| Formula | Space group | Theory | Remark | ΔH_mix relative to Fe2CoNi (Pmma) and Fe2CoPd (Pmma) [meV per atom] |
|---|---|---|---|---|
| Fe8Co4Ni3Pd | #25 | PET-OMat-S (machine-learned potential) | doubtful: the cell and its end members may not have kept one structure | 16.06 |
| Fe4Co2NiPd | Pmma | EAM (force field) | doubtful: the cell and its end members may not have kept one structure | 17.45 |